Calculated properties

| compound | symmetry | system | method | remark | result |
|---|---|---|---|---|---|
| TiRhAs | Pnma | (210) surface | the study of adsorption in HSE06 (starting from r2SCAN's structures) | - | H adsorption energy (HSE06) -0.73 eV; E_ads of CO (HSE06) -1.828 eV; HSE06 adsorption energy of H relative to that of CO 1.09 eV |
| ZrTe | P-6m2 | (11-20) surface | the study of adsorption in HSE06 (starting from r2SCAN's structures) | at this coverage | H adsorption energy (HSE06) -0.62 eV |
| InGaN2 | Pmc21 | (110) surface | the study of adsorption in HSE06 (starting from r2SCAN's structures) | - | H adsorption energy (HSE06) -1.31 eV |
| (100) triclinic KHg surface | P-1 | - | the study of adsorption in HSE06 (starting from r2SCAN's structures) | - | H adsorption energy (HSE06) 0.30 eV |
| (010) orthorhombic BaNb2O4 surface | Pbcm | - | the study of adsorption in HSE06 (starting from r2SCAN's structures) | at this coverage | H adsorption energy (HSE06) 0.25 eV |
| (10-11) rhombohedral La2Pd5Au12 surface | R-3m | - | the study of adsorption in HSE06 (starting from r2SCAN's structures) | - | H adsorption energy (HSE06) -0.382 eV; E_ads of CO (HSE06) -1.30 eV; HSE06 adsorption energy of H relative to that of CO 0.92 eV |
| CaNi3Sb2 | C2/m | (100) surface | the study of adsorption in HSE06 (starting from r2SCAN's structures) | on one of two sides that nearly tie | H adsorption energy (HSE06) -0.40 eV; HSE06 adsorption energy of H relative to that of CH3 -1.10 eV |
| (211) orthorhombic La2PdCu3 surface | Pmma | - | the study of adsorption in HSE06 (starting from r2SCAN's structures) | - | H adsorption energy (HSE06) -0.648 eV; E_ads of CO (HSE06) -1.02 eV; HSE06 adsorption energy of H relative to that of CO 0.37 eV |